1. SrCuMn2Se4 in Cmcm: DFT-r2SCAN principal EFG component V_zz at the Sr site -2.22 ×10²¹ V/m², electric field gradient asymmetry η at the strontium nucleus 0.83, Sr NQCC (absolute value) 16.3 MHz, max. NQR freq. (Sr) 2.56 MHz, principal EFG component V_zz at the Cu site -2.66 ×10²¹ V/m², electric field gradient asymmetry η at the copper nucleus 0.92
2. Y2MgSn2 in Immm, #71: DFT-r2SCAN Y 4d partial density of states at the Fermi level per eV per Y atom 0.90, Sn 5s partial density of states at the Fermi level per eV per Sn atom 0.030, Sn 5p partial density of states at the Fermi level per eV per Sn atom 0.20
3. Rb3Ce2MnS6 in C2/m, #12: r²SCAN+rVV10 nearest-neighbour Mn–S distance 2.71 Å, nearest-neighbour Ce–S distance 2.79 Å, nearest-neighbour Rb–S distance 3.29 Å
4. LiThAsO in P4/nmm, #129: DFT-r2SCAN principal EFG component V_zz at the O site 0.45 ×10²¹ V/m², electric field gradient asymmetry η at the oxygen nucleus 0.00, O NQCC (absolute value) 0.281 MHz, max. NQR freq. (O) 0.084 MHz